DFT results

Within evGW0, β-K2SO4-type barium orthosilicate (with r2SCAN cell and atomic positions) is found to have a calculated bandgap energy of 7.78 eV.